First-principles data

* α-quartz SiO₂(0001) covered with geminal silanols at a density of 9.7 nm⁻², band of the antisymmetric C-H stretch of CH3 bonded to Si (6 modes per cell) at the reacting site after the step O-H* + SiMe3(NMe2) → O-SiMe3* + HNMe2, slab model with a cell area of 1.4 nm²: r2SCAN+rVV10 (remark: not checked against measurements; the product may have lower forms) infrared intensity (per cell, field normal to the surface) 16 km/mol